Calculated properties

DFT (LDA) predicts that Cu3SbSe4 [I-42m] has a D(E) averaged from about 0.4 eV below to about 0.4 eV above EF of 0.404 states/eV per atom.
MS2 gives B2 TiRu a D(E) averaged from about 0.4 eV below to about 0.4 eV above EF of 0.257 states/eV per atom.
HISS predicts that a neutral O interstitial in Pt₇Ni [Fm3̄m] (32-atom cell) (remark: doubtful: the cells may be in different spin or electronic states, so their differences needn't come from the stated change) has a D(E) averaged from about 0.4 eV below to about 0.4 eV above EF of 0.526 states/eV per atom, a spin polarization P close to the Fermi level of -24.58 %, a total spin magnetic moment of the cell of 15.68 Bohr magnetons and a maximum local spin moment of 1.579 Bohr magnetons.
TM predicts that a neutral vacant Ga site in Sc₃NiGa₃Si₂ [P31m] (27-atom cell) has a D(E) averaged from about 0.4 eV below to about 0.4 eV above EF of 0.420 states/eV per atom.
HISS predicts that Sr₂Rh₄InAs₃ [C222] has a D(E) averaged from about 0.4 eV below to about 0.4 eV above EF of 0.354 states/eV per atom.
DFT-r2SCAN predicts that a neutral Au antisite on the In site in SrAu₄ZnIn [I4̄m2] (28-atom cell) has a D(E) averaged from about 0.4 eV below to about 0.4 eV above EF of 0.311 states/eV per atom.
DFT-HSE06 predicts that Yb₅Cu₂Cd [Fmmm] has a D(E) averaged from about 0.4 eV below to about 0.4 eV above EF of 0.483 states/eV per atom.
DFT-PBEsol gives Ti₂IrSi₂ [P4/mbm] a D(E) averaged from about 0.4 eV below to about 0.4 eV above EF of 0.538 states/eV per atom.
DFT (LDA) predicts that Sr₅MgZn₂ [Fmmm] has a D(E) averaged from about 0.4 eV below to about 0.4 eV above EF of 1.152 states/eV per atom.
DFT-PBEsol predicts that ScPdNiGa [F-43m] has a D(E) averaged from about 0.4 eV below to about 0.4 eV above EF of 0.589 states/eV per atom.
MS0 predicts that As₄Te₃ [C2/m] has a D(E) averaged from about 0.4 eV below to about 0.4 eV above EF of 0.185 states/eV per atom.
DFT-r2SCAN predicts that a neutral Ti vacancy in TiCo2Pt [P4/mmm] (32-atom cell) has a D(E) averaged from about 0.4 eV below to about 0.4 eV above EF of 0.602 states/eV per atom, a spin polarization P close to the Fermi level of -79.89 %, a total spin magnetic moment of the cell of 18.19 Bohr magnetons and a maximum local spin moment of 1.689 Bohr magnetons.
MGGAC gives V₅Au [Cmmm] a D(E) averaged from about 0.4 eV below to about 0.4 eV above EF of 0.957 states/eV per atom.
DFT (LDA) gives a neutral Au-on-La antisite (14-fold site) in La5Pd2Au [I4/mcm] (32-atom cell) a D(E) averaged from about 0.4 eV below to about 0.4 eV above EF of 1.164 states/eV per atom.
vdW-DF-C09 gives Mg₅Rh₆Bi [C2/m] a D(E) averaged from about 0.4 eV below to about 0.4 eV above EF of 0.392 states/eV per atom.
DFT-r2SCAN predicts that a neutral vacant N site (site 1 of 4) in Zr₃Nb₅C₄N₄ [P1] (32-atom cell) has a D(E) averaged from about 0.4 eV below to about 0.4 eV above EF of 0.324 states/eV per atom.
SCAN predicts that Cd substituting for Al in Ta4AlC3 [P63/mmc] (25% Cd) has a D(E) averaged from about 0.4 eV below to about 0.4 eV above EF of 0.279 states/eV per atom.
r²SCAN+rVV10 gives a neutral Si vacancy in orthorhombic TiNiSi [Pnma] (24-atom cell) a D(E) averaged from about 0.4 eV below to about 0.4 eV above EF of 0.624 states/eV per atom.
DFT-HSE06 predicts that a neutral vacant Ca site in Sr₂CaIr [Pnma] (32-atom cell) has a D(E) averaged from about 0.4 eV below to about 0.4 eV above EF of 0.396 states/eV per atom.
r²SCAN-L gives a neutral Nb antisite on the Ta site (site 2 of 2) in TaNb₂CN₂ [P3m1] (48-atom cell) a D(E) averaged from about 0.4 eV below to about 0.4 eV above EF of 0.323 states/eV per atom.
DFT-HSE06 gives V₆PtIn [Pm3̄] a D(E) averaged from about 0.4 eV below to about 0.4 eV above EF of 0.736 states/eV per atom.
DFT-PBEsol predicts that a vanadium-for-Mo substitution in Mo₂Ga₂C [P6₃/mmc] (25% V) has a D(E) averaged from about 0.4 eV below to about 0.4 eV above EF of 0.464 states/eV per atom.
DFT-PBEsol predicts that a neutral Al antisite on the Ni site in NiAlS₂ [I4̄2d] (32-atom cell) has a D(E) averaged from about 0.4 eV below to about 0.4 eV above EF of 0.504 states/eV per atom, a spin polarization P close to the Fermi level of -49.85 %, a total spin magnetic moment of the cell of 4.958 Bohr magnetons and a maximum local spin moment of 0.701 Bohr magnetons.
DFT-PBEsol gives MnGaIn [Amm2] a D(E) averaged from about 0.4 eV below to about 0.4 eV above EF of 0.600 states/eV per atom, a spin polarization P close to the Fermi level of -5.90 %, a Voigt–Reuss–Hill shear modulus of 55.35 GPa, an isotropic Young's modulus in the Voigt–Reuss–Hill (VRH) scheme of 137.8 GPa, a maximum local spin moment of 1.935 Bohr magnetons and a νH of 0.245.